First-principles data

1. low-density non-crystalline InGaZnO₄ (mass density 4.75 g/cm³), Zn atom (bonded to 3 O; 3.01 Å from the defect) at interstitial H (charge +1; as a hydroxyl; nearest metals In at 2.8 Å, In at 2.8 Å, Ga at 2.8 Å, In at 2.9 Å and Ga at 2.9 Å): r²SCAN (remark: such values missed their lab check; a learned potential made the glass) quadrupole coupling C_Q of ⁶⁷Zn 50.3 MHz, field-gradient asymmetry η 0.70
2. bare Ru(0001) surface, reaction Ru(tmm)(CO)3 → Ru(tmm)(CO)2* + CO* (Ru(tmm)(CO)3 = tricarbonyl(trimethylenemethane)ruthenium) at a full inhibitor layer of iodoethane (bound by EtI → C2H4* + I* + ½ H2; 2.5 per nm²), A = 1.57 nm² per cell: rev-vdW-DF2//r²SCAN+rVV10 (remark: not checked against measurements; the inhibitors move aside, over an unknown barrier) reaction energy (from the separated reactants to the adsorbed products) -0.96 eV
3. bare (001)-oriented β-Mo₂N surface: r²SCAN ΔSCF on r²SCAN+rVV10 geometries (remark: its lab check passed, but had no case like this) core-level N 1s binding energy (interior line, in the bulk, from the Fermi level, calibrated to one measured line) 398.02 eV
4. yttrium- and scandium-doped Pca2_1 ZrO₂ with the two dopants on 6.25% and 6.25% of the cation sites respectively and 3.12% of the O sites vacant for charge compensation, zero stress, one Zr₂₈Y₂Sc₂O₆₂ special quasirandom structure (SQS): r²SCAN (remark: not checked against measurements; a more distorted form of the stress-free polar phase is lower) mean optical permittivity 4.88